DFT results

According to r2SCAN, a P substitutional on S (P_S) (site 4 of 4) in 8H-ZnS (doped with 12.5% phosphorus) has a lattice constant a of 3.785 Å, a lattice constant c of 25.23 Å, a mean distance from the doped site to its 4 nearest neighbours of 2.375 Å and a change in volume per atom of 0.059 %.
At the PBEsol level, LiCdSn(112̄0) surface [P6₃/mmc] (4.8 Å thick film) shows a density of states within about 0.2 eV of the Fermi level of 0.481 states/eV per atom.
According to LDA, LiBGeO₄ [I4̄] has a calculated smallest direct gap of 4.763 eV.
At the rVV10 level, a 2D form of Bi₃SbSeTe₅ [Cm] (1L) (remark: doubtful) shows an electron affinity of 4.79 eV.
At the SevenNet-0 (machine-learned potential) level, VMnAlB₂ [Amm2] shows a volume of 9.7 Å³ per atom.
At the PBEsol level, Hf substituting for Ti (3-fold site) in Ti3AlC2 [P63/mmc] (1 in 24) shows a density of states within about 0.4 eV of the Fermi level of 0.320 states/eV per atom.
At the LDA level, Sn3SiC4 [P3m1] shows a volume of 14.3 Å³ per atom.
According to LDA, ordered W₀.₅Mo₀.₅O₃ [Pm] (remark: doubtful: it includes the strain energy of another functional's geometry) has a formation energy of -2.30 eV per atom.